crystal	symmetry	method	remark	piezoelectric strain coefficient (d15) [pC/N]	piezoelectric strain coefficient (d24) [pC/N]	piezoelectric strain coefficient (d31) [pC/N]	piezoelectric strain coefficient (d32) [pC/N]	piezoelectric strain coefficient (d33) [pC/N]
Sr2SnS4	Ama2	r2SCAN+rVV10 and r2SCAN	signs depend on the cell's orientation	-33.0	9.2	-10.3	1.9	7.0